DFT results

InP, biaxial ε∥ = +0.75%, (111) plane by WC -> energy relative to the unstrained structure 1.229 meV per atom, mean biaxial stress (tension positive) 0.992 GPa
TiSiC2 (space group P3m1) by GLLB-SC (remark: doubtful) -> CBM effective mass 0.35 mₑ
CuAu-ordered Ga2PAs, biaxial ε∥ = -3%, (001) plane by DFT-PBEsol -> K0 91 GPa
InAsAlP3 (space group P3m1) by DFT-PBEsol -> volume per atom 22 A^3/atom
AuYO2 (space group P63/mmc) by PET-OMAD-S (machine-learned potential) -> elastic stiffness constant C44 38.07 GPa, Poisson's ratio (Hill) 0.309
B1 PbTe, (001) biaxial strain, ε∥ = +1.5%, ε⊥ = 0 by DFT-PBE -> energy relative to the unstrained structure 5.074 meV per atom, mean biaxial stress (tension positive) 1.511 GPa
ZnAlInSe4 (space group I-4) by DFT-PBEsol -> volume per atom 25 A^3/atom
TiTaAl2 (space group P4/mmm) by DFT-PBEsol -> ρλ perpendicular to the c-axis 9.733 10⁻¹⁶ Ω m², ρλ along the c-axis 10.23 10⁻¹⁶ Ω m², Poisson's ratio (Hill) 0.287, speed of sound (longitudinal, polycrystalline) 5.687 km/s, transverse acoustic velocity vT in polycrystalline form 3.107 km/s, elastic Debye temperature θD 408.8 K